Simulation summary

ordered Mn₂Ga₀.₅Al₀.₅ (#2) by DFT-r2SCAN -> wavenumber shift per unit pressure of the highest-lying mode 5.2 cm-1/GPa, mode Grüneisen parameter γ of the highest optical phonon 1.37, minimum mode Grüneisen parameter for frequencies at or above 50 cm-1 1.1, bulk modulus B 84 GPa